- Pt2YCa [Amm2, No. 38], (010) face, thickness t = 9.6 Å: r²SCAN+SOC WF 3.44 eV
- AgAl3 [P4/nmm], (110) surface, 8.1 Å film: r²SCAN+SOC WF 4.51 eV